| Crystal | Space group | System | Functional | Result |
|---|---|---|---|---|
| Sc2MnCuSi4 | Amm2 | - | DFT (r2SCAN) | density of states within about 0.2 eV of the Fermi energy 0.459 states/eV per atom |
| Y4SeTe5 | C2/m | +2.4% biaxial strain in the (010) plane, other dimensions held | SG4 | density of states within about 0.2 eV of the Fermi energy 0.142 states/eV per atom |
| Al5P4As | R-3m | - | HSE12s | density of states within about 0.2 eV of the Fermi energy 0.210 states/eV per atom |
| tetragonal NbZn2Tl | P4/mmm | - | WC | density of states within about 0.2 eV of the Fermi energy 0.255 states/eV per atom; average electron speed at the Fermi level 6.334 10⁵ m/s |